{"compound": "YScO3", "space_group": "Pnma", "method": "a fit to the RPA's screening (on r2SCAN's bands)", "inverse screening length [Å⁻¹]": 1.45}
{"compound": "scandium disilicate", "space_group": "No. 14", "method": "a fit to the RPA's screening (on r2SCAN's bands)", "inverse screening length [Å⁻¹]": 1.43}
{"compound": "yttrium pyrogermanate", "space_group": "No. 14", "method": "a fit to the RPA's screening (on r2SCAN's bands)", "inverse screening length [Å⁻¹]": 1.38}
{"compound": "Ca₂O₈Pt₃", "space_group": "No. 166", "method": "a fit to the RPA's screening (on r2SCAN's bands)", "inverse screening length [Å⁻¹]": 1.38}
{"compound": "scandium pyrogermanate", "space_group": "No. 14", "method": "a fit to the RPA's screening (on r2SCAN's bands)", "inverse screening length [Å⁻¹]": 1.40}
{"compound": "gamma-yttrium disilicate", "method": "a fit to the RPA's screening (on r2SCAN's bands)", "inverse screening length [Å⁻¹]": 1.41}